First-principles data

We ran RS-DDH on cinnabar-phase CdTe and found that its calculated width of the largest electronic gap close to E_F is 0.695 eV and its calculated ε(lowest unoccupied) − ε(highest occupied) is 0.695 eV. In the lab, CdTe (F-43m) shows a band gap of 1.45 eV (bulk).

We ran HSE06 on a (101)-oriented Zr2TiZn3 surface (P4/mmm, #123) (12.2 Å slab) and found that its WF is 3.9 eV.

We ran PBEsol on RhAl4Ge (I41/amd, #141) and found that its average volume per atom is 17 A^3/atom.

We ran MS0 on Zr2TiN3 (P-62c, #190) and found that its formation energy from the elements is -1.4 eV atom⁻¹.

We ran LDA on a substitutional boron impurity at the carbon site (BC) (site 1 of 3) in Ti2W2AlC3 (P63mc, #186) (with 16.7% boron) and found that its DOS near E_F (about ±0.4 eV) is 0.250 states/eV per atom.

We ran PBEsol+D3(BJ) on a substitutional indium impurity at the cadmium site (InCd) (site 2 of 4) in Cd4S3Te (Pm, #6) (1-in-16 replacement) (remark: doubtful: it includes the strain energy of another functional's geometry) and found that its substitutional energy is 0.8 eV.

We ran r2SCAN on In2GaAlTe4 (C2, #5) and found that its a is 9.170 Å, its lattice constant b is 10.48 Å, its unit cell dimension c is 7.246 Å, its mass density is 5.135 g/cc, its mean nearest-neighbour (NN) spacing is 2.803 Å and its angle between the a and c axes of the conventional cell is 129.0 °.

When a slab cut parallel to the (010) plane of Rb2AgNbS4 (t ≈ 14 Å, outermost S atoms replaced with Te) is calculated with PBEsol, the calculated E_gap is 1.3 eV.

When the (100) surface of Pt3In (I4/mmm) (8.1 Å film) is calculated with r2SCAN+SOC, the calculated E_gap is 0.0 eV. In the lab, bulk Pt3In (Cu3Au type, Pm-3m) shows a band gap of 0 eV (a metal, no gap).

When a (110)-oriented ZrIrCuAl surface (F-43m, #216) (4.4 Å slab) is calculated with MS1 (remark: doubtful: it includes the strain energy of another functional's geometry), the surface energy σ is 1.7 J/m^2.

When a substitutional gallium impurity at the gold site (GaAu) in AuCu (Pmma, #51) (1-in-16 replacement) is calculated with PBEsol, the DOS near E_F (about ±0.4 eV) is 0.295 states/eV per atom.

When a substitutional scandium impurity at the hafnium site (ScHf) (site 2 of 3) in Hf3TaAl2C2 (P3m1, #156) (1-in-12 replacement) is calculated with MS-PBEl, the DOS near E_F (about ±0.4 eV) is 0.337 states/eV per atom.

We ran HSE06 on Hf3Au5 (P4/mmm, #123) and found that its calculated E_gap is 0.0 eV.

When neutral arsenic on the selenium site (AsSe) (site 1 of 2) in Y6GaAs2Se3 (C2/m, #12) (36-atom cell, μ_i = μ_i(pure element)) is calculated with HSE06 (remark: doubtful: it includes the strain energy of another functional's geometry), the E_form is 0.6 eV.

When Pb2HgSnTe3Se (Pm, #6) is calculated with r2SCAN-L (remark: doubtful: it includes the strain energy of another functional's geometry), the formation energy referenced to the P2/m phases of Pb2HgSnTe4 and Pb2HgSnSe4 is -12.38 meV/atom.

When a (001)-oriented CaIn2Ir4Sn4 surface (I-42m, #121) (4.8 Å slab) is calculated with HSE06, the DOS near E_F (about ±0.2 eV) is 0.688 states/eV per atom.

When a substitutional rhodium impurity at the magnesium site (RhMg) in MgO (1-in-27 replacement) is calculated with r2SCAN, the net spin magnetic moment per cell is 1 Bohr magnetons and the largest on-site spin moment is 0.737 Bohr magnetons.

When a (110)-oriented NbW2Mo surface (F-43m, #216) (4.5 Å slab) is calculated with TASK (remark: doubtful), the DOS near E_F (about ±0.2 eV) is 0.736 states/eV per atom.

We ran PBEsol on a substitutional copper impurity at the aluminum site (CuAl) (next to 6 Al and 6 Co) in Co2Al5 (P63/mmc, #194) (1-in-20 replacement) and found that its DOS near E_F (about ±0.4 eV) is 0.390 states/eV per atom.

When a substitutional strontium impurity at the rubidium site (SrRb) (site 1 of 2) in RbCl (R3m, #160) (1-in-14 replacement) is calculated with r2SCAN, the a is 4.604 Å, the unit cell dimension c is 23.94 Å, the mean dopant-site bond length (CN = 6) is 2.939 Å and the per-atom volume change ΔV/V_0 is 1.450 %.

We ran HSE06 on a slab cut parallel to the (110) plane of WCu4Al3 (thickness ≈ 8 Å) and found that its DOS near E_F (about ±0.2 eV) is 0.171 states/eV per atom.

When Ti substituting for Nb (8-fold site) in NaNb3O8 (Ibam) (1 in 6) is calculated with r2SCAN, the a is 7.347 Å, the lattice constant b is 10.28 Å, the unit cell dimension c is 7.003 Å, the mean dopant-site bond length (CN = 8) is 2.067 Å and the per-atom volume change ΔV/V_0 is -1.135 %.

When a (11-20)-oriented Zr3Ta2AlC2 surface (P3m1, #156) (4.7 Å slab) is calculated with HSE06 (remark: doubtful: it includes the strain energy of another functional's geometry), the surface energy σ is 2.4 J/m^2.

We ran r2SCAN on a substitutional germanium impurity at the sulfur site (GeS) in orthorhombic AgCNS (Pnnm, #58) (1-in-8 replacement) and found that its substitutional energy is 2.0 eV.